{"formula": "Ru(0001), with a full layer of H in fcc hollows", "case": "reaction HfCp(NMe2)3 → Hf(NMe2)3* + C5H5* (HfCp(NMe2)3 = (cyclopentadienyl)tris(dimethylamido)hafnium), 1.01 nm² cell", "xc": "RPBE//r2SCAN+rVV10", "remark": "not checked against measurements", "reaction energy (from the separated reactants to the adsorbed products, with the surface annealed) [eV]": 2.74}
{"formula": "SiH3N(CH3)2(a) → N(CH3)2(a) + SiH3(a) on the molybdenum (321) surface", "xc": "optB88-vdW//rev-vdW-DF2", "remark": "not checked against measurements", "reaction energy (each species adsorbed separately) [eV]": -1.08}